We ran r²SCAN on SrAsH (space group R3m) and found that its V/N is 22 Å³ per atom.
We ran r²SCAN on Pb(HCO2)2 (space group P21212) and found that its net magnetic moment μ is 0.0 Bohr magnetons per atom.
We ran r²SCAN on Sr5(AsO4)3Cl apatite and found that its static dielectric constant ε0 is 10.
We ran r²SCAN on BiTe2 (space group P-3m1) and found that its V/N is 34 Å³ per atom.